Computed values

LuHAt2 (P63/mmc) (at 1 GPa) was studied in MVS, where its theoretical band gap equals 3.28 eV.